r²SCAN gives F_O in a-InGaZnO₄ (cooling rate 3 K/ps) (O site originally coordinated by Ga (1.87 Å), Zn (2.06 Å) and In (2.12 Å), E_F at the CBM, referenced to ½F₂ and ½O₂) (remark: a learned potential made the glass; not checked against measurements; one site in one model) an energy of formation for charge state -1 of 0.63 eV.
r2SCAN+rVV10//rev-vdW-DF2 predicts that Ru(C2H4)Cp(CO)2 adsorbed on Ru(0001) (remark: the same calculation in rev-vdW-DF2 missed its lab check) has a formation energy w.r.t. Ru(s) + CH₄(g) + H₂O(g) + H₂(g) of 8.29 eV.